Task: estimate the SevenNet-l3i5 (machine-learned potential) result for Pd1 Se1 Te1 [No. 12].
Answer: energy of formation -0.32 eV/atom

Q: What does PBE give for In1 N4 Sc2 Y1 [No. 25]?
A: The energy of formation is -1.27 eV/atom.